Simulation summary

With HSE06, we obtain for an O vacancy near the interface of nitrided SiO2 on 4H-SiC(11-20) (2.0 Å into the amorphous SiO2 from interface 1, at a site bonded to 2 Si) (remark: one site in one model; this method missed its lab check) an effective correlation energy U_eff at charge state +1 of -1.44 eV.
With r2SCAN, we obtain for the H interstitial near the SiO2/Si(001) interface (model 2) (0.1 Å into the Si from interface 1, bonded to 2 Si at charge +1, bonded to 1 Si at charge -1) (remark: one site in one model; includes a wider rearrangement of the stack; its rebonding leaves an atom further out short of a bond; its depth differs with its charge; the same calculation in HSE06 missed its lab check) an effective correlation energy U_eff at charge state 0 of -0.15 eV.
Calculations on H interstitial near the m-HfO2(001)/a-SiO2 interface (0.2 Å into the amorphous SiO2 from interface 2, bonded to 1 O at charge +2, bonded to 1 Hf + 1 Si at charge -1) with TASK (remark: one site in one model; includes a wider rearrangement of the stack; its rebonding leaves an atom further out short of a bond; the H stays a proton, with its electrons on the stack's own atoms; the same calculation in HSE06 missed its lab check) yield an effective correlation energy U_eff at charge state +1 of 4.38 eV and an effective correlation energy U_eff at charge state 0 of -0.57 eV.